Computed values

- HfTiWAl2Ga (Cm), 1 + 1 superlattice: PET-OMat-S (machine-learned potential) bulk modulus K 141 GPa
- C1 Mo1 V1 (P3m1, trigonal), periodic 1/1 multilayer: r²SCAN electronic density of states near the Fermi level (within about 0.4 eV) 0.478 states/eV per atom